GdNa3Cs2O4 (Ibam, No. 72) was studied in r2SCAN, where its D_calc equals 4.48 g/cc, its energy relative to competing phases equals 91 meV atom⁻¹ and its E_coh per atom equals 3.83 eV/atom.
A (10-11) slab of ZrTe (P-6m2, No. 187) was studied in r2SCAN+rVV10, where its E_surf equals 1.32 J m-2.
Within r2SCAN, Ag2PdRhBa4 (Pm, No. 6) is found to have a net spin moment of 0.00 μB per atom.
tetragonal WCaO4 was studied in r2SCAN, with faces that PET-OMat relaxed and DFT didn't, where its nanoparticle formation energy at a size of 5 nm, from slabs relaxed only with a machine-learned interatomic potential equals -2.824 eV/atom.
Within r2SCAN, Sr4Ti3GeO12 (Im-3m) is found to have a ΔE_f of -3.21 eV/atom.
Within r2SCAN+rVV10, PbZnTeO6 (P312) is found to have a V/N of 11.8 Å³/atom.
Within r2SCAN, Y2LiCI2 (P-3m1, No. 164) is found to have a V/N of 23.6 Å³/atom.
Ir2ZrSi2 (Pbcm, No. 57) was studied in r2SCAN, where its net spin moment equals 0.00 μB per atom.
Within HSE06, PdCs2P2 (Cmcm, No. 63) is found to have a calculated lowest direct bandgap of 1.81 eV.
Within r2SCAN, KSrVO4 (Pnma) is found to have a net spin moment of 0.00 μB per atom.
Within PBE, H–Si(O)–S–Si–Cl dimers at +2% strain is found to have a sum of the strain and steric energies of 1.06 eV per dimer and an IP of 5.39 eV.
TlK3I4 (Pm-3m, No. 221) was studied in r2SCAN+rVV10, where its D_calc equals 4.03 g/cc, its energy relative to competing phases equals 4 meV atom⁻¹ and its E_coh per atom equals 2.81 eV/atom.